First-principles data

H6 Pd1 Rb2 (#225), uniaxial [110] strain of -0.8%; M05-2X; theoretical band gap 6.65 eV